Calculated properties

r2SCAN run on GaN [P63mc, No. 186], Ge replacing Ga at a screw-type threading dislocation with a c-type Burgers vector, b = [0001], line direction [0001], lowest-energy core found, one defect every 10.4 Å along the line (remark: this method missed its lab check in Si) finished: binding energy to the dislocation in charge state +1 (positive = attractive) = 0.79 eV